Calculated properties

tetragonal Cs<sub>2</sub>LiSbBr<sub>6</sub> [P4/mmm, No. 123]
functional: PET-OMat-S (machine-learned potential)
compression modulus: 13 GPa